Computed values

## α-cristobalite SiO2(101) with 4.9 single silanols per nm², etch step (*CH2)2(*O)SiF + HF(g) + HF(g) → (*CH2)(*O)SiF2 + *CH3 + HF(g) (HF breaking the Si-C back bond, with a second HF as the proton's relay; CH2 in place of two of the site's O neighbours), 1.63 nm² cell
r2SCAN+rVV10 results
remark: not checked against measurements
coadsorption energy of the two molecules before reaction (negative = bound): -1.26 eV
ΔEr from isolated reactants to desorbed products: -1.07 eV
energy of the adsorbed product state with respect to the separated reactants: -1.50 eV
product desorption energy: 0.42 eV

## Si(100)-(2×1):H with one H on each dimer atom, etch step (*Si)2(*SiH)SiF + HF(g) + NH3(g) → (*Si)2SiF2 + *SiH2 + NH3(g) (HF breaking the Si-Si dimer bond, with NH3 as the proton's relay), 1.18 nm² cell
ωB97M-V//r2SCAN+rVV10 results
remark: not checked against measurements
coadsorption energy of the two molecules before reaction (negative = bound): -0.93 eV
ΔEr from isolated reactants to desorbed products: -1.64 eV
energy of the adsorbed product state with respect to the separated reactants: -1.86 eV
product desorption energy: 0.22 eV